Calculated properties

Within DFT (r2SCAN), YZr2Mo4Ge2Si2 (Immm) is found to have an incompressibility of 160 GPa.

Zr3C2Bi2 (R-3m) was studied in DFT (r2SCAN), where its incompressibility equals 56 GPa.

Within r²SCAN+U, Co7GeF16 (Pm) is found to have an incompressibility of 80 GPa.

Within r²SCAN+rVV10, Ta3N5 (Cmcm) is found to have an incompressibility of 264 GPa.

Within r²SCAN+rVV10, Na3ScCl6 (P1) is found to have an incompressibility of 23 GPa.

Ba2YF7 (C2/c) was studied in DFT (r2SCAN), where its incompressibility equals 82 GPa.

Within r²SCAN+U, W2O3(PO4)2 (Pnma) is found to have an incompressibility of 69 GPa.

Within r²SCAN+rVV10, Mg4In4SiTe12 (I-4) is found to have an incompressibility of 29 GPa.